crystal  system  method  remark  result
Si(100)-(2×1), with one H on each dimer atom  C atom (in C2H5; bonded to 3 H and C) of reacted C2H4 (turned into C2H5 (with H from the slab, on Si)), coverage 0.85 per nm²  r2SCAN ΔSCF on r2SCAN+rVV10 geometries  not checked against measurements; other products may be lower  ΔEB(C 1s) relative to C coordinated by 2 H and one C in C2H4 gas -1.49 eV; initial-state C 1s CLS vs. C with 2 H and one C as nearest neighbors in C2H4 vapor 0.22 eV; final-state contribution to the C 1s core-level shift relative to C bonded to 2 H and C in gas-phase C2H4 -1.71 eV
bare C54-TiSi2(001)  C atom (bonded to 2 H, C and S) of intact adsorbed BuSH, coverage 0.64 per nm²  RPBE ΔSCF on r2SCAN+rVV10 geometries  not checked against measurements; the thin slab distorts; the surface is metastable, as it has a lower form  core-level C 1s binding-energy shift (relative to C bonded to 2 H, C and S in gaseous BuSH, after adding the adsorbate-free surface's work function) -1.88 eV